DFT results

When BaCaAg (Cmcm) is calculated with optPBE-vdW (remark: doubtful: it includes the strain energy of another functional's geometry), the formation energy is -0.2 eV per atom.

When Sc2SeSF2 (Pmm2) (3 + 3 superlattice) is calculated with DFT-PBEsol, the formation energy is -2.7 eV per atom.

When D022 NbPd3 (I4/mmm) is calculated with BEEF-vdW (remark: doubtful: it includes the strain energy of another functional's geometry), the formation energy is -0.4 eV per atom.

When intermetallic Zr2Al (Cmcm, #63) is calculated with DFT-HSE06, the formation energy is -0.3 eV per atom.

We ran DFT-PBEsol on ordered Mo0.5W0.5CrNi (Imm2, #44) (periodic 1/1 multilayer) and found that its formation energy is 0.0 eV per atom.

When ordered CuCNSe0.5S0.5 (Pm, #6) (periodic 1/1 multilayer) is calculated with DFT-PBEsol, the formation energy is 0.2 eV per atom.

When the titanium iron arsenide Ti2Fe3As2 (R3m, #160) is calculated with MACE-MPA-0+D3(BJ) (machine-learned potential), the formation energy is -0.6 eV per atom.

When Nb4P2BN (P-6m2, #187) (periodic 2/2 multilayer) is calculated with PET-OMat-S (machine-learned potential), the formation energy is -0.8 eV per atom.